r2SCAN gives a free-standing (100) nanofilm (thickness 2.2 nm) of TaN (space group Fm3̄m) (10 atomic layers) (remark: not checked against measurements) an energy per atom relative to the bulk crystal at 0 K of -0.009 eV atom⁻¹ and a surface excess energy based on nominal area at 0 K of -0.14 J/m2.
r2SCAN gives a free-standing 4.91 nm thick (110) film of Mo (space group Im-3m) (22 atomic layers) (remark: not checked against measurements) an energy per atom relative to the bulk crystal at 0 K of 0.122 eV atom⁻¹ and a surface excess energy based on nominal area at 0 K of 3.05 J/m2.
PBEsol on rescaled r2SCAN geometries predicts that a free-standing 0.37 nm thick (10-10) film of TaSi2 (space group P6222) (5 atomic layers, both faces Si-terminated and cut 0.66 Å above the next Si layer) (remark: not checked against measurements) has an E − E_bulk per atom (0 K, μ of excess atoms set to that of diamond-cubic Si) of 0.888 eV atom⁻¹ and an excess energy normalized by nominal surface area (T = 0 K, extra atoms referred to diamond-phase Si) of 1.82 J/m2.
PBEsol on rescaled r2SCAN geometries predicts that a free-standing (101) nanofilm (thickness 1.65 nm) of Pt₂Si (space group I4/mmm) (15 atomic layers, both faces Pt-terminated and cut 0.82 Å above the next Si layer) (remark: not checked against measurements) has an energy per atom relative to the bulk crystal at 0 K of 0.178 eV atom⁻¹ and a surface excess energy based on nominal area at 0 K of 1.52 J/m2.